First-principles data

Crystal	Space group	Theory	Electronic density of states near the Fermi level (within about 0.4 eV) [states/eV per atom]
Au4NbTa7	I4mm	GGA-PBEsol	0.704
Sn2Si5C4Ge3	R3m	GFN1-xTB (tight binding)	0.228